First-principles data

Formula; Symmetry; System; Theory; Result
Al₂SeS₂; I4₁md, No. 109; (110) surface; r2SCAN+rVV10; surface energy 0.7 J/m2
Cs10Mo6N15; R-3c; -; DFT-r2SCAN; "shear modulus 23 GPa; Young's modulus 58 GPa"
BaRh₂P₂; I4/mmm, No. 139; -; DFT-r2SCAN; volume 20 Å³/atom
Sc₄GeTe₃; Cmmm, No. 65; -; DFT-r2SCAN; volume 24 Å³/atom
C₂SO₄F₄; P2₁/c, No. 14; -; DFT-HSE06; calculated band gap 8.5 eV
YCo₆P₄; P6̄m2, No. 187; -; DFT-r2SCAN; magnetic moment 0.0 μB/atom
Ti₂GaN; P6₃/mmc, No. 194; -; DFT-r2SCAN; formation energy -1.3 eV/atom
rock salt tin telluride; Fm3̄m, No. 225; -; DFT-r2SCAN; magnetic moment 0.0 μB/atom
Mg₂GaSbO₆; R3, No. 146; -; DFT-HSE06; "calculated least direct gap 4.61 eV; calculated band gap with spin-orbit coupling 4.46 eV"
Bi₃AsSe₃; R3m, No. 160; elements: metals; DFT-r2SCAN; energy of the cheapest swap of two unlike atoms 0.13 eV
Zr4Zn2O; Fd-3m; (111) surface; DFT-r2SCAN; adsorption energy of whole H2O in r2SCAN -0.86 eV
TlMoF4; C2/c; -; r2SCAN+U; volume 16 Å³/atom
CdAl4As4S; Cm; -; DFT-r2SCAN; volume 23 Å³/atom
Ba4Ti3O10; Cmce; -; r2SCAN+rVV10; "shear modulus 54 GPa; Young's modulus 140 GPa"
Cu₃AlSe₄; I4̄2m, No. 121; V_Cu (q = 0); DFT-r2SCAN; change of the net moment by a vacancy 0.00 μB
Li2TaO3; Immm; (105) surface; r2SCAN+rVV10; surface energy 1.2 J/m2
La₂HgO₄; C2/m, No. 12; -; DFT-HSE06; formation energy -2.7 eV/atom
HfZr2N; Cmc21; dilute W solute; DFT-r2SCAN; "heat of solution of W 1.40 eV; heat of solution of W at saturation 1.63 eV; change of volume by one atom of W -9.2 Å³"
Cu8Ge; I4/mmm; (100) surface; DFT-r2SCAN; work function 4.7 eV
UPt₃; Pm3̄m, No. 221; V_U (q = 0); DFT-r2SCAN; change of the net moment by a vacancy -5.21 μB
HgSnS; P2₁/m, No. 11; -; r2SCAN+rVV10; formation energy -0.3 eV/atom
Y3VO6; Cmc21; -; r2SCAN+U; formation energy -3.6 eV/atom
LiNb₅O₈; P2₁/c, No. 14; (011) surface; DFT-r2SCAN; surface energy 0.5 J/m2
MnTaO₄; P2/c, No. 13; -; r2SCAN+U; volume 11 Å³/atom
CdZn₁₅Si₈O₃₂; P1, No. 1; (121) surface; DFT-r2SCAN; surface energy 0.8 J/m2
Bi₃AuO₆; P2/m, No. 10; (101̄) surface; DFT-r2SCAN; ionization potential 5.2 eV
Mg4ZnSe5; P3m1; -; r2SCAN+rVV10; volume 25 Å³/atom
CrTi₁₅N₁₆; Im3̄m, No. 229; -; DFT-r2SCAN; bulk modulus 294 GPa
Pd₂SnTe; P6̄m2, No. 187; (0001) surface; r2SCAN+rVV10; work function 5.2 eV
CuAuTe4; P2/c; (11-1) surface; r2SCAN+rVV10; surface energy 0.5 J/m2
HoBiTe₃; R3m, No. 160; (011̄8) surface; r2SCAN+rVV10; surface energy 0.5 J/m2
Mg₄ZrN₄; P1̄, No. 2; -; DFT-r2SCAN; "shear modulus 57 GPa; Young's modulus 146 GPa"